First-principles data

Y3LuSi4 (Cm, no. 8) by HSE06 hybrid DFT -> V/N 21 Å³/atom
(10-10) Cd3S2Se surface (P6_3mc, no. 186), film thickness 7.3 Å by DFT-LDA -> electron affinity 4.7 eV